DFT results

At the r2SCAN level, Al₄Ni₃Mn (space group R3̄m, No. 166) shows an elastic shear modulus of 69 GPa and an E of 176 GPa. According to r2SCAN+rVV10, Hg₂Te (space group P3₁21, No. 152) has a formation energy of -0.04 eV per atom.